Simulation summary

Calculations on the La-Mg-Ga compound La4Mg3Ga (space group R-3m, No. 166) with r2SCAN+SOC yield a density of states within about 0.2 eV of the Fermi level of 1.053 states/eV per atom.

Calculations on the Mg-Zr-Pd-Ag compound MgZrPdAg (space group F-43m, No. 216) with r²SCAN yield a density of states within about 0.2 eV of the Fermi level of 0.731 states/eV per atom, a mean Fermi velocity of 4.289 10⁵ m/s, a shear modulus (Hill average) of 33.04 GPa, a Young's modulus (Hill average) of 90.51 GPa, an elastic constant C11 of 146.2 GPa and an elastic constant C12 of 100.4 GPa.